{"formula": "GaAs/ZnS0.625Se0.25Te0.125 heterojunction, coherently strained to (110)-oriented GaAs", "xc": "HSE06 with spin–orbit coupling", "hole barrier from the first layer into the second [eV]": 0.849, "calculated first layer's gap [eV]": 1.304, "calculated second layer's gap [eV]": 2.192}
{"formula": "P4/mmm TaRu(101)/I4/mmm Sr2TiO4(001) interface", "xc": "r²SCAN+rVV10 with HSE06 band edges", "remark": "this method failed a lab check: a barrier's change between two metals on one substrate", "electron barrier [eV]": -0.10, "hole barrier [eV]": 3.63}
{"formula": "ZrO2(001) (tetragonal zirconia type) covered by Zn(0001)", "xc": "r²SCAN+rVV10", "spacing [Å]": 2.57}
{"formula": "YGa6/InAlAs2(001) interface", "xc": "r2SCAN", "interface energy [J/m²]": 0.08}
{"formula": "amorphous SiO2/largely crystalline HfO2 with an oxide layer of 50% Nb and 50% Ta", "xc": "r²SCAN with HSE06's opening", "remark": "a learned potential made the glass", "calculated slab gap [eV]": 4.347}
{"formula": "Ba(110) on BeO(10−10) (wurtzite structure)", "xc": "r²SCAN+rVV10", "remark": "this method failed a lab check: a work of adhesion's change between two substrates", "work of separation [J/m²]": 0.62, "work of adhesion (at most twice the metal's surface energy) [J/m²]": 0.62, "contact angle [degrees]": 56}
{"formula": "I-42d CdSnAs2(101) on F-43m BP(110)", "xc": "r²SCAN+rVV10 with HSE06 band edges", "valence offset (film less substrate) [eV]": 0.62, "conduction offset (film less substrate) [eV]": -1.14}
{"formula": "VP4/ZnO(0001) interface", "xc": "r²SCAN with HSE06 band edges", "remark": "this method failed its lab check", "electron barrier [eV]": -0.20, "hole barrier [eV]": 2.69}
{"formula": "YAg/ZnO(000-1) interface", "xc": "r²SCAN with HSE06 band edges", "remark": "this method failed its lab check", "electron barrier [eV]": -0.67, "hole barrier [eV]": 3.17}
{"formula": "F-43m CdS(100) on top of P4/nmm CaHCl(001)", "xc": "r²SCAN+rVV10 with HSE06 band edges", "valence offset (film less substrate) [eV]": 1.05, "conduction offset (film less substrate) [eV]": -1.76}
{"formula": "Al0.6La0.4O0.91N0.39/GaN insulator-semiconductor interface", "xc": "r²SCAN with hybrid band edges", "remark": "a learned potential made the glass; this method failed a lab check: barrier for electrons", "electron barrier [eV]": 1.684}
{"formula": "I-42d CuInS2(101) on a Cmcm Gd3NbO7(111) substrate", "xc": "r²SCAN+rVV10", "work of separation [J/m²]": 1.45, "shortest distance across [Å]": 2.07, "interface dipole [eV]": 2.02}